DFT results

NaO3 (Imm2, #44) was studied in DFT (r2SCAN), where its electron mass (along a) equals 12 m_e, its electron mass (along c) equals 12 m_e and its electron mass (along b) equals 19 m_e.
Na2VO(SO4)2 (P212121, #19) was studied in r²SCAN+U, where its electron mass (along a) equals 5.2 m_e.
Within r²SCAN+rVV10, KPuSn2Cl8 (P-1, #2) is found to have an electron mass (along [1−10]) of 4.0 m_e.
C8H17N3O4 (P21) was studied in r²SCAN+rVV10, where its electron mass (along b) equals 3.1 m_e and its electron mass (at 8° from a) equals 22 m_e.
Within DFT (r2SCAN), NaYAs2O7 (C2, #5) is found to have an electron mass (at 4° from [10−1]) of 0.44 m_e, an electron mass (at 25° from [101]) of 0.56 m_e and an electron mass (along b) of 0.62 m_e.
Within r²SCAN+rVV10, C6H17Ag2N3O5S2 (P21, #4) is found to have an electron mass (along b) of 0.42 m_e and an electron mass (along a) of 22 m_e.
Within DFT (r2SCAN), MgGeTeO6 (P-31c, #163) is found to have an electron mass (in the ab plane) of 0.36 m_e and an electron mass (along c) of 0.50 m_e.
Within r²SCAN+rVV10, K2CaSnBr6 (R3, #146) is found to have an electron mass (in the ab plane) of 1.4 m_e and an electron mass (along c) of 1.2 m_e.
Mo2OF8 (C2/m) was studied in r²SCAN+U+rVV10, where its electron mass (at 7° from c) equals 0.84 m_e and its electron mass (at 7° from the normal to the bc plane) equals 7.1 m_e.
Within DFT (r2SCAN), CaB2C6 (Fmm2, #42) is found to have an electron mass (along a) of 0.23 m_e, an electron mass (along c) of 0.26 m_e and an electron mass (along b) of 1.1 m_e.
Within r²SCAN+rVV10, Rb2CeCu2Se4 (C2/m, #12) is found to have an electron mass (along b) of 7.6 m_e.
K3PaBr6 (P21/c, #14) was studied in r²SCAN+rVV10, where its electron mass (along b) equals 2.0 m_e, its electron mass (at 16° from c) equals 2.1 m_e and its electron mass (at 16° from the normal to the bc plane) equals 2.6 m_e.
Within DFT (r2SCAN), Li4CrNbTe2O12 (P1, #1) is found to have an electron mass (at 18° from a) of 0.73 m_e, an electron mass (at 17° from b) of 0.79 m_e and an electron mass (at 11° from the normal to the ab plane) of 2.0 m_e.
Within DFT (r2SCAN), ErAcNpO6 (P-31c) is found to have an electron mass (in the ab plane) of 28 m_e and an electron mass (along c) of 47 m_e.
Within r²SCAN+rVV10, C5H4O2N2 (P21/m, #11) is found to have an electron mass (at 3° from c) of 2.0 m_e, an electron mass (along b) of 3.3 m_e and an electron mass (at 3° from the normal to the bc plane) of 23 m_e.
Within r²SCAN+U, CoMoO3(SeO3)·H2O (P-1, #2) is found to have an electron mass (at 13° from the normal to the bc plane) of 8.4 m_e and an electron mass (at 12° from b) of 18 m_e.
Within r²SCAN+rVV10, RbTlCuBr6 (P1, #1) is found to have an electron mass (at 3° from b) of 6.8 m_e and an electron mass (at 4° from c) of 31 m_e.
La2PdSe3 (Pnma, #62) was studied in r²SCAN+rVV10, where its electron mass (along b) equals 0.67 m_e, its electron mass (along a) equals 1.4 m_e and its electron mass (along c) equals 2.1 m_e.
Within DFT (r2SCAN), BaGeO3 (P-62m, #189) is found to have an electron mass (in the ab plane) of 0.43 m_e and an electron mass (along c) of 0.44 m_e.
Within r²SCAN+rVV10, Sr2MgP2 (Cmc21, #36) is found to have an electron mass (along a) of 0.20 m_e, an electron mass (along c) of 0.78 m_e and an electron mass (along b) of 0.92 m_e.
Within r²SCAN+rVV10, MnTl2SnPo4 (I-42m, #121) is found to have an electron mass (in the ab plane) of 0.19 m_e and an electron mass (along c) of 0.25 m_e.
Within DFT (r2SCAN), Na4PrPu3S8 (R-3m, #166) is found to have an electron mass (in the ab plane) of 5.9 m_e.
Within DFT (r2SCAN), FrRbSeO3 (P-3m1, #164) is found to have an electron mass (in the ab plane) of 1.7 m_e and an electron mass (along c) of 3.1 m_e.
CaAl2SiO6 (P21/c, #14) was studied in DFT (r2SCAN), where its electron mass (at 27° from the normal to the ab plane) equals 0.44 m_e, its electron mass (along b) equals 0.46 m_e and its electron mass (at 2° from [10−1]) equals 0.49 m_e.